DFT results

Zn3CdS4 (space group P3m1), (0001) biaxial strain, ε = -1% by Stillinger-Weber (force field) -> volume 20.7 Å³/atom
Sn4Cu3Au (space group C2/m), (001) biaxial strain, ε = +0.8% by PBEsol -> volume 19.5 Å³/atom
ZnCr6GeC2 (space group P4/mmm) by MACE-MPA-0 (machine-learned potential) -> elastic constant C44 45.69 GPa
14H-SiC (space group P3m1) by PBEsol -> electron effective mass 0.46 m_e [experiment: SiC (phase not stated): electron mass 0.6 m_e]
VW7N8 (space group P3m1), +1.5% uniaxial strain along [0001] by PBEsol -> lattice constant a 5.626 Å, lattice constant c 5.768 Å, density 15.23 g/cm³, mean distance to the nearest neighbour 2.140 Å, shortest distance from W to its first shell of neighbours 2.141 Å, longest distance from W to its first shell of neighbours 2.214 Å
RhAuPb4 (space group I422), +1% biaxial strain in the (001) plane by PBE -> strain normal to the (001) plane -0.870 %
SnSSe (space group Cm), (001) biaxial strain, ε = +2% by r2SCAN+D3(BJ) -> calculated smallest direct gap 1.134 eV
MgHgS2 (space group R3m), -3% biaxial strain in the (0001) plane by PBEsol -> volume 23.2 Å³/atom